Simulation summary

drift-diffusion with the PBEsol/HSE06 barrier gives TiN on 2.2 nm HfO2 and 0.7 nm SiO2, cap plane with 1 Al and 2 Zr, oxygen plane with 3 vacant, contact plane with 4 vacant, second plane with 2 O a threshold voltage of -0.170 V.
VASP (PBE) gives TiC on 1.8 nm HfO2 and 0.4 nm SiO2, cap plane with 1 Al, oxygen plane with 2 N, contact plane with 2 Hf and 2 Sc a threshold voltage of 0.0391 V, a channel sheet carrier density of 14.1 10¹²/cm² and an effective metal work function of 4.23 eV.